Computed values

r2SCAN with HSE06 band edges predicts that the La/GaAs (001) interface (remark: this method failed a lab check: a barrier's change between two contacts on one III–V crystal; this method failed a lab check: a barrier's change between two nitrides or other such compounds on Si or Ge) has an electron barrier height of 0.418 eV and a hole barrier height of 0.807 eV.

r2SCAN+rVV10 with HSE06 band edges gives I41/amd Zr9S2(101) on R-3 ZnSnF6(01-12) (remark: this method failed a lab check: a barrier's change between two metals on one substrate) an electron barrier height of 0.267 eV and a hole barrier height of 6.06 eV.